First-principles data

According to HSE06 on r2SCAN geometries, an In atom (bonded to 6 O; 2.59 Å from the defect) at interstitial H (charge +1; as a hydroxyl; nearest metals Zn at 2.2 Å, In at 2.6 Å, Ga at 2.7 Å, In at 2.8 Å and Ga at 2.9 Å) in amorphous InGaZnO4 (a-InGaZnO4) (remark: such values missed their lab check, which had only other elements; a learned potential made the glass) has a ¹¹⁵In nuclear quadrupole coupling constant (C_Q) of -263 MHz. According to HSE06 on r2SCAN geometries, an In atom (bonded to 4 O; to 5 O without the defect; 2.58 Å from the defect) at an O vacancy (charge +2; the missing O was bonded to 3 In; nearest metals In at 2.4 Å, In at 2.6 Å, In at 2.9 Å, In at 2.9 Å and Zn at 3.2 Å) in amorphous InGaZnO_x (In/Ga/Zn molar ratio 10/1/1) (remark: such values missed their lab check, which had only other elements; a learned potential made the glass) has a ¹¹⁵In nuclear quadrupole coupling constant (C_Q) of -337 MHz. According to LAK on r2SCAN geometries, an In atom (bonded to 5 O; 2.68 Å from the defect) at interstitial H (charge -1; as a hydroxyl; nearest metals Zn at 2.6 Å, In at 2.7 Å, In at 2.7 Å, Zn at 2.9 Å and In at 2.9 Å) in amorphous InGaZnO_x (In/Ga/Zn molar ratio 2/1/2) (remark: such values missed their lab check, which had only other elements; a learned potential made the glass; it may ionize in a larger cell; metals trap two of the electrons, and in HSE06 such forms are almost never as stable as charge +1) has a ¹¹⁵In nuclear quadrupole coupling constant (C_Q) of 265 MHz. At the DFT (r2SCAN) level, an In atom (with a share of the trapped electrons; neighbours O at 2.04, 2.11 and 2.16 Å; nearest metal In at 2.84 Å; 3.18 Å from the defect) at interstitial H (charge -1; as a hydroxyl; nearest metals In at 2.6 Å, In at 2.6 Å, In at 2.7 Å, Ga at 2.8 Å and Ga at 2.9 Å) in amorphous In-Ga mixed oxide with a molar In-to-Ga ratio of 3:1 (remark: such values missed their lab check, which had only other elements; a learned potential made the glass; it may ionize in a larger cell; metals trap two of the electrons, and in HSE06 such forms are almost never as stable as charge +1) shows a ¹¹⁵In nuclear quadrupole coupling constant (C_Q) of 283 MHz and an asymmetry parameter η of the electric field gradient tensor of 0.41. At the LAK on r2SCAN geometries level, an In atom (bonded to 6 O; to 5 O without the defect; 2.60 Å from the defect) at interstitial H (charge -1; as a hydroxyl; nearest metals In at 2.6 Å, In at 2.6 Å, Ga at 2.7 Å, Zn at 2.8 Å and In at 3.1 Å) in amorphous InGaZnO_x (In/Ga/Zn molar ratio 3/1/2) (remark: such values missed their lab check, which had only other elements; a learned potential made the glass; it may ionize in a larger cell; metals trap two of the electrons, and in HSE06 such forms are almost never as stable as charge +1) shows a ¹¹⁵In nuclear quadrupole coupling constant (C_Q) of 124 MHz. According to LAK on r2SCAN geometries, an In atom (with a share of the trapped electrons; neighbours O at 2.13, 2.18, 2.18 and 2.45 Å; nearest metal In at 2.80 Å; 5.24 Å from the defect) at interstitial H (charge -1; as a hydroxyl; nearest metals In at 2.6 Å, In at 2.6 Å, Zn at 2.7 Å, In at 2.7 Å and Zn at 2.7 Å) in amorphous In-Zn mixed oxide with a molar In-to-Zn ratio of 1:1 (remark: such values missed their lab check, which had only other elements; a learned potential made the glass; the structure isn't a minimum in HSE06; it may ionize in a larger cell; metals trap two of the electrons, and in HSE06 such forms are almost never as stable as charge +1; includes a lasting rearrangement of the glass) has a ¹¹⁵In nuclear quadrupole coupling constant (C_Q) of -260 MHz and an asymmetry parameter η of the electric field gradient tensor of 0.32. According to LAK on r2SCAN geometries, an In atom (neighbours O at 2.12, 2.18, 2.21 and 2.31 Å; H at 1.74 Å; nearest metal Ga at 3.02 Å; 1.74 Å from the defect) at an O vacancy holding one H (charge -1; as H on metal; the missing O was bonded to 2 In and 1 Ga; nearest metals Ga at 1.5 Å, In at 1.7 Å, In at 2.3 Å, Ga at 3.8 Å and In at 3.9 Å) in amorphous InGaZnO_x (In/Ga/Zn molar ratio 2/1/1) (remark: such values missed their lab check, which had only other elements; a learned potential made the glass; metals trap two of the electrons, and in HSE06 such forms are almost never as stable as charge +1) has a ¹¹⁵In nuclear quadrupole coupling constant (C_Q) of -393 MHz and an asymmetry parameter η of the electric field gradient tensor of 0.32. According to r2SCAN with semicore states, an In atom (bonded to 6 O at 2.12 to 2.27 Å) in amorphous InGaZnO_x (In/Ga/Zn molar ratio 2/2/1) (quenched structure 1, no defects) (remark: such values missed their lab check, which had only other elements; a learned potential made the glass) has a ¹¹⁵In nuclear quadrupole coupling constant (C_Q) of 182 MHz.